| compound | space group | system | functional | remark | result | measured |
|---|---|---|---|---|---|---|
| CaRh2O4 | Pnma | - | r²SCAN | - | κL along the highest-κ direction at 300 K (r2SCAN, BTE) 25.12 W/mK | - |
| Fe₂CoAl | F4̄3m | (210) slab | r²SCAN | - | E_vac − EF 4.28 eV | - |
| Ca₂PbGe₂ | P4/mbm | - | time-dependent r2SCAN | - | position of the main maximum of −Im(1/ε) in TD-DFT 13.5 eV | - |
| NaZr₃N₄ | R3̄m | - | r²SCAN | - | atomic volume 12.7 Å³/atom | - |
| Ca₃AuGe₃ | Pmmn | - | HSE06 with spin-orbit coupling | - | k-space distance between the Weyl points nearest EF (HSE06) 0.00 Å⁻¹; log10 of the conduction electron concentration in cm⁻³ at 300 K (HSE06) 21.51 | - |
| Zr₅CSb₃ | P6₃/mcm | (112̄0) slab | r²SCAN | - | E_vac − EF 4.17 eV | - |
| ScZrN₂ | P4/mmm | (110) slab | r²SCAN | - | surface energy σ 1.50 J m-2 | - |
| AuScO₂ | P6₃/mmc | - | Boltzmann equation in r2SCAN | - | relative coherence contribution to the lattice thermal conductivity at 300 K (BTE, r2SCAN) 1.03 %; max-to-min anisotropy ratio of the phonon thermal conductivity at 300 K from r²SCAN BTE calculations 1.63; worst-direction phonon thermal conductivity kph at 300 K (Boltzmann transport, r2SCAN) 15.30 W/mK; mean phonon Γ/ω (r2SCAN, 300 K) 1.5 %; mean κ_lat at T = 300 K obtained by solving the phonon Boltzmann equation with r2SCAN force constants 18.52 W/mK | - |
| yavapaiite-type BaGe(PO₄)₂ | - | - | r2SCAN0 | - | enthalpy of formation -2.63 eV per atom | - |
| LiAg6Cd | C2/m | - | r²SCAN | - | atomic volume 17.3 Å³/atom | - |
| Cs₂KTa(O₂)₄ | I4̄2m | - | r²SCAN | - | r2SCAN electronic dielectric constant 2.69 | - |
| barium zincate (BaZnO₂) | P3₁21 | - | full matrix elements in PBEsol, on HSE06's bands | - | electron mobility calculated with full electron–phonon matrix elements 64 cm2/V·s; hole mobility μh (full matrix elements) 2 cm2/V·s | - |
| ZrTa₂C₃ | P3̄m1 | - | PBEsol | - | bulk modulus K 307 GPa | - |
| V5C2 | C2/m | (20-1) surface | r²SCAN | - | E_vac − EF 4.67 eV | - |
| Au2ZnAl2 | Pmmn | (012) surface | r²SCAN | - | E_vac − EF 4.31 eV | - |
| Ag2ZnSnTe3Se | Cm | - | r2SCAN+rVV10 | - | photon-energy span of the hyperbolic band 0.00 eV; C* 5; perceptual lightness L* 60; CIELAB a* 2; CIE 1976 colour parameter b* -5; solar absorptance of a flat surface 71 % | - |
| Mg3ZnTe4 | P-43m | - | HSE06 | - | total magnetic moment per atom 0.00 μB/atom | - |
| Ca2AgTaO6 | P21/m | - | G0W0 with the Bethe-Salpeter equation (from r2SCAN) | estimated for the indirect exciton, with the direct one at 1.69 eV | calculated optical gap E_opt from G_0W_0 plus the Bethe-Salpeter equation 1.53 eV | - |
| MnFeSn | P3̄m1 | - | r²SCAN | - | total magnetic moment per atom 0.00 μB/atom | - |
| Ag2CdGeSe4 | Pc | carriers: electrons | HSE06 | - | min[E_CB2(k) − E_CB1(k)] for k near the CBM (HSE06, up to 5 eV) 1.09 eV | - |
| Mn₃OF₅ | Cmmm | temperature: 300 | Boltzmann equation in r2SCAN | without scattering by spins | r2SCAN direction-averaged lattice thermal conductivity κL at 300 K 5.36 W/mK; worst-direction phonon thermal conductivity kph at 300 K (Boltzmann transport, r2SCAN) 4.38 W/mK; max-to-min anisotropy ratio of the phonon thermal conductivity at 300 K from r²SCAN BTE calculations 1.61 | - |
| palladium selenate (PdSeO₄) | C2/c | temperature: 300 | Boltzmann equation in PET-MAD, on a structure that the potential relaxed and DFT didn't | - | average phonon thermal conductivity at 300 K from Boltzmann transport with an ML potential 5.67 W/mK; highest principal lattice thermal conductivity at 300 K from the Peierls–Boltzmann equation with a machine-learned force field 7.77 W/mK; lattice thermal conductivity along the least conductive direction at 300 K (BTE, machine-learned potential) 3.05 W/mK; lattice thermal conductivity anisotropy ratio κ_max/κ_min at 300 K (BTE, machine-learned potential) 2.55; κL,avg (300 K, isotopically pure, BTE, MLIP) 5.71 W/mK; off-diagonal share of the lattice thermal conductivity at 300 K in an MLIP-based BTE calculation 4.51 % | - |
| Ba3MgTa2O9 | P-3m1 | - | r2SCANh | - | static k value 26.9 | static permittivity 24 (ceramic, sintered at 1640 C) |
| Hg₂BeTe₃ | Imm2 | - | r²SCAN | - | hydrostatic piezoelectric strain constant 1.19 pC/N; minimum principal strain per unit electric field along the polar axis -2.2 pC/N; maximum shear-mode piezoelectric charge coefficient 5.4 pC/N; maximum thickness-shear electromechanical coupling coefficient k² 0.5 % | - |
| Ca₂Pd₂Ga | C2/c | - | r²SCAN | - | atomic volume 21.3 Å³/atom | - |
| SrNi₃Ge₂ | P6₃/mmc | - | r²SCAN | - | phonon-limited resistivity at 300 K along the most conductive direction (r2SCAN, with any spin-orbit correction) 8.58 uOhm cm | - |
| Fe₃Co | P4/mmm | (210) slab | r²SCAN | - | surface energy σ 2.77 J m-2 | - |
| tetragonal diiron boride | I4/mcm | - | r2SCAN+DMFT at 600 K with a fixed double counting, paramagnetic, with an assumed rate for phonons | - | DMFT resistivity at 600 K 68 uOhm cm | - |
| Cr₂Ta₂O₁₁ | R3̄m | gap: G0W0, wavelength: 193, thickness: 500 | r²SCAN | - | calculated EP at the smallest direct gap 0.04 eV | - |
| LaPr₃PdCu₃ | Pmm2 | - | r²SCAN | - | G 13 GPa; Young's modulus of elasticity 36 GPa | - |
| BaGa3Sn | I4mm | - | r2SCAN+rVV10 | - | atomic volume 24.5 Å³/atom | - |
| GaTa₄Te₄Se₄ | F4̄3m | - | r²SCAN | - | lowest plasma energy ħω_p over all polarisations 0.53 eV; principal plasma energy ratio ħω_p,mid/ħω_p,max 1; solar absorptance of a flat surface 66 %; visible light transmittance of a film 10 nm thick 48 %; localised surface plasmon Q factor (−ε1/ε2) for 633 nm light 0.00; reflectivity at 633 nm 33 % | - |